compound & symmetry & system & method & γ$_{surf}$ [J m⁻²] \\
\hline
Zr6Ti12O & R-3m & (0001) surface & r2SCAN meta-GGA & 1.87 \\
Mg3TeSe2 & Immm & (010) surface & r²SCAN+rVV10 & 0.54 \\